Calculated properties

| Formula | System | Functional | Remark | Mixing enthalpy ΔH$_{mix}$ with respect to WTe$_2$ and WS$_2$ in the same 2D structure [meV atom⁻¹] |
|---|---|---|---|---|
| W$_3$Te$_2$S$_4$ | free-standing 2D crystal | PBEsol+SOC | doubtful: it includes the strain energy of another functional's geometry | 6.468 |